Simulation summary

amorphous SiO2 with 4.1 OH per 100 Å² of surface, triethylaluminium adsorbed on a full inhibitor layer of (dimethylamino)trimethylsilane (bound by SiMe3(NMe2) + H* → SiC3H9* + C2H7N; 2.8 per nm²), less one molecule per cell,, supercell area 1.45 nm², p_gas = 10 Pa; transition-state theory on r²SCAN+rVV10 (remark: not checked against measurements; one patch of a glass that a learned potential made; the slab has a lower form; with estimated vibrations); log10 of the equilibrium fractional coverage by the intact molecule, ignoring reactions (250 °C): -5.2
bare W(110), bis(ethylcyclopentadienyl)ruthenium adsorbed on a full inhibitor layer of butanal (bound by butanal → C4H7O* + ½ H2; 4.0 per nm²), less one molecule per cell,, 1.48 nm² cell, gas at 10 Pa; transition-state theory on r²SCAN+rVV10 (remark: not checked against measurements; with estimated vibrations); log10 of the equilibrium fractional coverage by the intact molecule, ignoring reactions (250 °C): -5.8